Simulation summary

When 4H-SiC (P63mc) doped with 3.8×10²⁰ cm⁻³ Sb (0.781% of the Si sublattice) (ordered array of neutral impurities on hexagonal (h) sites, 4 nearest-neighbor C, pure host's r2SCAN lattice, local symmetry 3m, spin-orbit coupling neglected) is calculated with r2SCAN meta-GGA (remark: not checked against measurements; another form is close in energy, and other methods may prefer it), the zone-folding-corrected Fermi velocity ratio vF(doped)/vF(undoped band) is 1.01, the Fermi-surface spectral weight of the unfolded band is 90 %, the fraction of the band's weight on antimony at the Fermi surface is 4.4 % and the contribution of the replaced host atom to the band at the Fermi surface before doping is 0.6 %. We ran transition-state theory on r2SCAN+rVV10 on the reaction RuO4 → RuO3* + O* at a full inhibitor layer of butanethiol (bound by BuSH → C4H9S* + ½ H2; 5.7 per nm²) on clean Ru(0001) (A = 1.57 nm², P = 10 Pa) (remark: not checked against measurements; each molecule is taken to wait as the bound ion; from a constrained structure, not a true saddle; the adsorbed precursor is ionized, so this holds only at about one per cell; the inhibitors move aside, over an unknown barrier; the rate leaves out the wait in a deeper state, so may be far too fast; the top may be a constrained point on the way into the layer; with estimated vibrations) and found that its log10(ν / s⁻¹) of the reaction out of the adsorbed state at 250 °C is 12.1 and its common logarithm of the forward reaction rate coefficient (per second, from the adsorbed state) at 250 °C is -1.8. We ran HSE06-D3(BJ) on r2SCAN+rVV10 geometries on a parallel bilayer of WSe2 in AbA BcB stacking (under a vertical pressure of 4 GPa, sites lettered from the bottom, anions in capitals) (remark: not checked against measurements) and found that its electrostatic potential of the top vacuum region relative to the bottom one is -92.4 mV. We ran RPBE//rev-vdW-DF2 on CH2CH adsorbed on IrAl(110) exposing both Al and Ir atoms (remark: the same calculation in rev-vdW-DF2 missed its lab check) and found that its formation energy ΔEf with respect to gaseous CH4 and H2 is 2.39 eV. We ran HSE06 (partly with r2SCAN force constants) + T-matrix and Boltzmann transport on Ge substituting for P (GeP) in zinc-blende BP [F-43m, #216] (q = -1, defect density 1×10²⁰ cm⁻³, without phonon-carrier scattering) (remark: the same calculation in r2SCAN missed its lab check on dopants that give free carriers) and found that its loss of lattice thermal conductivity (LTC) at 300 K is 60 % and its additional thermal resistivity at 300 K is 2.8 m K/kW. When the reaction O-H* + MoO2Br2 → O-MoO2Br* + HBr at a full inhibitor layer of (dimethylamino)trimethylsilane (bound by SiMe3(NMe2) + H* → SiC3H9* + C2H7N; 2.8 per nm²), less one molecule per cell, on a-SiO2 with an OH site density of 4.1 sites/nm² (A = 1.45 nm², P = 10 Pa) is calculated with transition-state theory on r2SCAN+rVV10 (remark: not checked against measurements; one patch of a glass that a learned potential made; the slab has a lower form; with estimated vibrations), the log10 of the desorption rate constant of the gaseous product in s⁻¹ at 400 °C is 12.5 and the decadic logarithm of the reaction probability per incident molecule at 400 °C is -6.2. We ran optB88-vdW//PBE0-D3(BJ) on the gas-phase reaction AlH(CH3)2 → Al(CH2)(CH3) + H2 (remark: not checked against measurements) and found that its 298 K enthalpy of reaction is 251.3 kJ/mol. We ran ωB97X-D3(BJ) on the reactant complex of the gas-phase protolysis MoH2Cp2 + CH3OH → MoH2(CH3O)Cp + CpH (singlet state) and found that its entropy change from the isolated reactants at 298 K and 1 bar is -136.5 J/(mol K) and its Σq_Hirshfeld (atoms of reactant 1) is 0.08 e. When an O vacancy holding one H (charge 0; as H on metal; the missing O was bonded to 3 Ga; nearest metals Ga at 1.7 Å, Ga at 1.9 Å, Ga at 2.1 Å, Ga at 3.4 Å and Ga at 3.5 Å) in amorphous ternary oxide containing gallium and zinc in a mole ratio of 5 to 1 is calculated with LAK on r2SCAN geometries (remark: not checked against measurements; a learned potential made the glass; it may ionize in a larger cell; this form is never the stable one in HSE06), the overall ESR hyperfine broadening from In, Ga and H nuclei (standard deviation σ) is 81.0 mT, the standard deviation of the full EPR spectrum due to In, Ga and H hyperfine splittings excluding the largest-contributing nucleus is 44.3 mT and the participation ratio (PR) of the spin density as a fraction of a roughly 170-atom cell is 0.050. We ran LAK on r2SCAN geometries on an H atom (neighbours Zn at 1.71 Å (which has 3 O), Zn at 1.74 Å (4 O); nearest O at 2.50 and 2.61 Å) at interstitial H (charge -1; as H on metal; nearest metals Zn at 1.7 Å, Zn at 1.7 Å, In at 2.7 Å, In at 3.2 Å and Zn at 3.4 Å) in a-InGaZnO (In:Ga:Zn = 2:1:2) (remark: such values missed their lab check, which had only other elements; a learned potential made the glass; usually not the lowest form at this charge) and found that its C_Q(²H) is 0.038 MHz and its ηQ is 0.87. When MoI2 adsorbed on Mo(110) is calculated with rev-vdW-DF2 (remark: a bond is so stretched that an adsorbate may be little more than its pieces; some starts fell apart, so it may be short-lived), the shortest molybdenum-molybdenum bond from adsorbate to surface is 2.37 Å and the d_min(I–Mo), adsorbate I to surface Mo is 2.83 Å. When the gas-phase reaction e + NbCl5(NH3) → NH3⁺ + NbCl5 + 2e is calculated with B2GP-PLYP-D3(BJ)//ωB97X-D3(BJ) (remark: not checked against measurements), the thermochemical threshold Eth(0 K) is 11.15 eV. When initially bare TiN(100), after adsorbing 8.4 H per nm² (0.71 nm² cell) is calculated with rev-vdW-DF2//r2SCAN+rVV10 (remark: a rebuilt layer, which a real surface needn't reach), the work function is 3.67 eV and the ΔWF vs. unmodified surface is 0.48 eV. When the reaction [C2H5O]* + HfI4 → I* + [C2H5O]HfI3 at a full inhibitor layer of ethanol (bound by EtOH → C2H5O* + ½ H2; 6.7 per nm²), less one molecule per cell, on bare W(110) (1.48 nm² cell) is calculated with rev-vdW-DF2//r2SCAN+rVV10 (remark: not checked against measurements; the reference layer relaxed to a lower form), the final-state energy with products adsorbed, relative to reactants at infinite separation is -1.56 eV. When the gas-phase reaction In(OtBu) → In(OH) + Me2C=CH2 is calculated with PBE0-D3(BJ) (remark: not checked against measurements), the molar enthalpy of reaction, Δ_rH_m, at 298 K is 65.5 kJ/mol and the entropy change of the reaction at 298 K and 1 bar is 164 J/(mol K). When an In atom (neighbours O at 2.09, 2.09, 2.13, 2.14 and 2.21 Å; nearest metal Ga at 3.04 Å; 5.07 Å from the defect) at an O vacancy (charge +1; the missing O was bonded to 3 In and 1 Zn; nearest metals In at 2.1 Å, Zn at 2.2 Å, In at 2.6 Å, In at 3.1 Å and In at 3.3 Å) in amorphous InGaZnO4 quenched at 3 K/ps is calculated with HSE06 on r2SCAN geometries (remark: a learned potential made the glass; it may ionize in a larger cell; this form is never the stable one in HSE06), the s-like net spin within the atom's PAW radius is 0.010 electrons, the α minus β p-electron population in the atom's PAW sphere is 0.003 electrons and the local d spin magnetization in the PAW sphere is 0.001 electrons. We ran detailed balance with unit sticking on optB88-vdW//rev-vdW-DF2 on Si2Cl6* on Si-terminated HfSi(210) (cell axes b < c < a) (remark: the same calculation in rev-vdW-DF2 missed its lab check on binding energies; a pose with a barely broken bond is lower; some starts fell apart, so it may be short-lived) and found that its log10 of the desorption rate constant in s⁻¹ at 200 °C is 0.3, its log10 of the desorption rate constant in s⁻¹ at 300 °C is 3.2 and its log10 of the desorption rate constant in s⁻¹ at 400 °C is 5.2. We ran HSE06 hybrid DFT on interstitial H near the interface of amorphous Al2O3 on amorphous InGaZnO4 (0.1 Å into the amorphous Al2O3 from interface 2, bonded to 1 O at charge +1, bonded to 1 Ga at charge -1) (remark: one site in one model; the H stays a proton, with its electrons on the stack's own atoms; its depth differs with its charge; this method missed its lab check) and found that its effective correlation energy U_eff at charge state 0 is -2.47 eV. When atomic Br adsorbed on Si-terminated C54-TiSi2(111) precovered with 8.8 Br per nm² (slab area 1.36 × 10⁻¹⁴ cm² per cell) is calculated with rev-vdW-DF2 (remark: the surface itself rearranges; the layer has a lower arrangement that the search missed; the search may have missed a lower arrangement of the layer; may include a further rebuilding of the surface; the layer is metastable), the q_ads (Bader) is -0.51 e, the work function change upon adsorption, ΔΦ is -0.01 eV and the highest-frequency harmonic mode of the adsorbate is 146 cm^-1. When tetragonal (P42/nmc) Hf0.5Zr0.5O2 with Sn on 6.25% of the cation sites (clamped to the polar phase's (001) plane at 0% biaxial strain, in its own lowest orientation, one quasi-random Hf15Zr15Sn2O64 cell) is calculated with r2SCAN+rVV10 (remark: this method missed its lab check), the one third of the trace of the static dielectric tensor at fixed strain is 63.7, the static ε^S33 in the film frame, with the fourfold axis in the film plane is 87.7, the smallest principal component of the clamped static dielectric tensor is 17.3, the intermediate principal static κ at fixed strain is 80.2 and the highest principal static k value at fixed strain is 93.6. When gaseous CrCl (name: chromium monochloride) is calculated with ωB97M-V without VV10//ωB97X-D3(BJ) (remark: not checked against measurements), the mean electronic polarisability at zero frequency is 8.72 Å³. We ran r2SCAN+rVV10 on polar orthorhombic (Pca21) ZrO2 with Ce on 6.25% of the cation sites, with the dopants filling adjacent cation planes in turn, normal to the polar phase's b axis (stress-free, Zr30Ce2O64 cell, lowest unconstrained path found for polarization reversal in 32 formula units) and found that its V/N_cation at the transition state is 34.39 Å³ and its theoretical VBM–CBM gap (at the transition state) is 2.60 eV. We ran r2SCAN-D4//ωB97X-D3(BJ) on the gas-phase dissociative electron attachment e⁻ + TiCpBr3 → TiCpBr2 + Br⁻ (remark: not checked against measurements) and found that its thermochemical threshold Eth(0 K) is -0.11 eV. When the bimolecular oxidative-addition reaction between PtCl2(CO)(g) and SiH2Cl2(g) producing PtH(SiHCl2)Cl2(CO)(g) is calculated with PW6B95-D3(BJ)//ωB97X-D3(BJ) (remark: the same calculation in ωB97M-V missed its lab check on transition metals' reaction enthalpies; a species has a lower, rearranged form), the H(products) − H(reactants) at 298 K is -120.4 kJ/mol. When HCN(ads) on the mixed Mo–Si termination of tetragonal MoSi2(110) is calculated with RPBE//rev-vdW-DF2 (remark: the same calculation in rev-vdW-DF2 missed its lab check on binding energies), the free energy of adsorption with harmonic vibrational contributions at 200 °C and 10 Pa is -0.17 eV, the free energy of adsorption with harmonic vibrational contributions at 300 °C and 10 Pa is 0.09 eV and the free energy of adsorption with harmonic vibrational contributions at 400 °C and 10 Pa is 0.36 eV. When V_O + N near the interface of a-Al2O3 on a-InGaZn4O7 (1.9 Å from interface 1 on the amorphous Al2O3 side) is calculated with r2SCAN meta-GGA (remark: one site in one model; a lower structure may be missing; not checked against measurements), the binding energy Eb referenced to an isolated N atom, positive for a bound state, for the Fermi level at the conduction band minimum of amorphous InGaZn4O7 is 2.17 eV. When the band of the skeletal bend at C bonded to three C and Hf (mixed with the skeletal bend at CH bonded to two C and Hf; the lower in wavenumber of 2 such; 4 modes per cell) at the reacting site after the step N-H* + Hf(MeCp)2Me(OMe) → N-Hf(MeCp)2(OMe)* + CH4 on β-Si3N4(0001) with surface densities of 6.0 nm⁻² for NH2 and 6.0 nm⁻² for NH (computational cell 1.5 nm² in area) is calculated with r2SCAN+rVV10 (remark: such values missed their lab check in r2SCAN+rVV10; the product may have lower forms; less sure, as it couples to atoms that were held), the intensity-weighted band center in the harmonic approximation is 345 cm^-1 and the harmonic frequency with H replaced by D is 308 cm^-1. When interstitial Cl in wurtzite AlN [P63mc] is calculated with r2SCAN with HSE06 band edges (remark: a lower state may be missing; not converged with the cell's size; such peaks were too low in GaN), the vertical emission energy for radiative hole capture by the -1 state is 2.15 eV. When the aqueous Si(OH)3-C(SiH3)3 + H3O⁺ acid hydrolysis reaction (Si–C cleavage, cluster model of SiC or SiCO) (3 additional explicit water molecules, 1 M etchant, associative mechanism) is calculated with ωB97M-V/SMD//B3LYP-D4 (remark: this method missed its lab check; a structure keeps a stray imaginary mode; probably too high, as the hydronium must stay beside the bond), the ΔG of the adduct intermediate with respect to the separate reactants at 25 °C is 88.6 kJ/mol. We ran HISS on H_i in a-In-Ga-Zn-O (In:Ga:Zn = 1:1:4) (remark: a learned potential made the glass; not checked against measurements; leaves out levels buried in the valence band; some of its traps are shallow in r2SCAN, and may ionise in a larger cell) and found that its standard deviation over sites of the filled Kohn-Sham defect level (charge -1, as a hydroxyl beside two trapped electrons) is 0.61 eV. We ran LAK on r2SCAN geometries on a Zn atom (bonded to 4 O; 2.80 Å from the defect) at interstitial H (charge -1; as H on metal; nearest metals In at 1.9 Å, In at 1.9 Å, Zn at 2.8 Å, Zn at 2.9 Å and In at 3.1 Å) in amorphous ternary oxide containing indium and zinc in a mole ratio of 5 to 1 (remark: such values missed their lab check; a learned potential made the glass; usually not the lowest form at this charge; includes a lasting rearrangement of the glass) and found that its ⁶⁷Zn NMR quadrupolar coupling parameter C_Q is 18.4 MHz. When gaseous WI2 is calculated with ωB97M-V//PBE0-D3(BJ), the energy of the broken-symmetry triplet relative to the quintet is 52.3 kJ/mol.